Calculated properties

r²SCAN predicts that Sr₂Bi₂O₂S₃ in #12 has a wavenumber of the most intense infrared band of 102 1/cm, an infrared intensity IIR of the strongest IR-active phonon of 1547 km/mol, an IR intensity summed over all modes of 6686 km/mol and a maximum polar-mode LO frequency ωLO of 599 1/cm. r²SCAN predicts that GaO in #92 has a wavenumber of the most intense infrared band of 481 1/cm, an infrared intensity IIR of the strongest IR-active phonon of 420 km/mol, an IR intensity summed over all modes of 1259 km/mol and a maximum polar-mode LO frequency ωLO of 774 1/cm. r²SCAN gives Sr₂TiO₃F₂ in #129 a wavenumber of the most intense infrared band of 311 1/cm, an infrared intensity IIR of the strongest IR-active phonon of 3189 km/mol, an IR intensity summed over all modes of 6295 km/mol and a maximum polar-mode LO frequency ωLO of 893 1/cm. r²SCAN predicts that Sr₂AlVO₆ in #225 has a wavenumber of the most intense infrared band of 273 1/cm, an infrared intensity IIR of the strongest IR-active phonon of 10946 km/mol, an IR intensity summed over all modes of 15198 km/mol and a maximum polar-mode LO frequency ωLO of 748 1/cm. r²SCAN predicts that double perovskite Sr₂AlNbO₆ has a wavenumber of the most intense infrared band of 306 1/cm, an infrared intensity IIR of the strongest IR-active phonon of 6349 km/mol, an IR intensity summed over all modes of 11637 km/mol and a maximum polar-mode LO frequency ωLO of 782 1/cm. r²SCAN+U and PBEsol+U predicts that LaVOS₂ in #12 has a wavenumber of the most intense infrared band of 470 1/cm, an infrared intensity IIR of the strongest IR-active phonon of 769 km/mol, an IR intensity summed over all modes of 3864 km/mol and a maximum polar-mode LO frequency ωLO of 537 1/cm. r²SCAN gives BeCdSi₂P₄ in #82 a wavenumber of the most intense infrared band of 500 1/cm, an infrared intensity IIR of the strongest IR-active phonon of 1949 km/mol, an IR intensity summed over all modes of 3297 km/mol and a maximum polar-mode LO frequency ωLO of 544 1/cm. r²SCAN gives calcium-ferrite-type CaGa2O4 in Pnma a wavenumber of the most intense infrared band of 344 1/cm, an infrared intensity IIR of the strongest IR-active phonon of 1325 km/mol, an IR intensity summed over all modes of 4984 km/mol and a maximum polar-mode LO frequency ωLO of 679 1/cm. r²SCAN+rVV10 and r²SCAN predicts that rock-salt CsBr in #225 has a wavenumber of the most intense infrared band of 81 1/cm, an infrared intensity IIR of the strongest IR-active phonon of 86.2 km/mol, an IR intensity summed over all modes of 86.2 km/mol and a maximum polar-mode LO frequency ωLO of 113 1/cm. In the lab, CsBr (CsCl type, Pm-3m) shows a zone-centre LO phonon of 113 cm⁻¹. PBEsol+U gives monoclinic LaVO₃ a wavenumber of the most intense infrared band of 363 1/cm, an infrared intensity IIR of the strongest IR-active phonon of 876 km/mol, an IR intensity summed over all modes of 5261 km/mol and a maximum polar-mode LO frequency ωLO of 660 1/cm. r²SCAN predicts that CaAl₂O₄ in #4 has a wavenumber of the most intense infrared band of 826 1/cm, an infrared intensity IIR of the strongest IR-active phonon of 397 km/mol, an IR intensity summed over all modes of 4405 km/mol and a maximum polar-mode LO frequency ωLO of 941 1/cm. r²SCAN+rVV10 and r²SCAN gives PtTe₂F in #12 a wavenumber of the most intense infrared band of 343 1/cm, an infrared intensity IIR of the strongest IR-active phonon of 1288 km/mol, an IR intensity summed over all modes of 1724 km/mol and a maximum polar-mode LO frequency ωLO of 420 1/cm. r²SCAN+rVV10 and r²SCAN gives IrTe₆I₃ in #167 a wavenumber of the most intense infrared band of 66 1/cm, an infrared intensity IIR of the strongest IR-active phonon of 593 km/mol, an IR intensity summed over all modes of 2062 km/mol and a maximum polar-mode LO frequency ωLO of 179 1/cm. r²SCAN+U and HSE06 predicts that BaEr2NiO5 in Immm has a wavenumber of the most intense infrared band of 317 1/cm, an infrared intensity IIR of the strongest IR-active phonon of 1635 km/mol, an IR intensity summed over all modes of 6237 km/mol and a maximum polar-mode LO frequency ωLO of 827 1/cm. r²SCAN gives Ba₂Sr(BO₃)₂ in #12 a wavenumber of the most intense infrared band of 1226 1/cm, an infrared intensity IIR of the strongest IR-active phonon of 2618 km/mol, an IR intensity summed over all modes of 7880 km/mol and a maximum polar-mode LO frequency ωLO of 1328 1/cm. r²SCAN gives Hg2ZnS3 in Cmc21 a wavenumber of the most intense infrared band of 199 1/cm, an infrared intensity IIR of the strongest IR-active phonon of 592 km/mol, an IR intensity summed over all modes of 2071 km/mol and a maximum polar-mode LO frequency ωLO of 315 1/cm.